First-principles data

Task: estimate the r2SCAN result for Ir2Ni (P-3m1) (-0.75% biaxial strain in the (11-20) plane).
Answer: cell parameter a 2.669 Å, c-axis lattice parameter 6.287 Å, ρ_calc 18.86 g cm⁻³, ⟨d_NN⟩ 2.549 Å, shortest Ir–neighbor distance in the first coordination shell 2.549 Å and longest Ir bond length in the first coordination shell 2.708 Å

Task: estimate the PBEsol result for B2PAs (R3m) (+2.4% biaxial strain in the (10-10) plane, other dimensions held).
Answer: effective mass of electrons 0.30 m₀